Simulation summary

| crystal | symmetry | theory | incompressibility [GPa] | observed |
|---|---|---|---|---|
| yttria (Y2O3) | R-3c | PBE | 138 | Y2O3 (Ia-3): bulk modulus = 143 GPa |